| Formula | Symmetry | Theory | Electronic density of states near the Fermi level (within about 0.4 eV) [states/eV per atom] |
|---|---|---|---|
| NbIr | P4/mmm | HSE06 | 0.691 |